[rev-vdW-DF2] CoSi(100) slab with one Mg atom substituted at the Co site 3.0 Å below its Co/Si-terminated surface: height of Mg above the clean surface's top atoms = -2.85 Å, displacement of Mg from the lattice site = 0.22 Å, distance from Mg to the nearest Si = 2.49 Å, distance from Mg to the nearest Co = 2.53 Å, Bader charge of Mg = 1.51 e, largest displacement of a host atom = 0.40 Å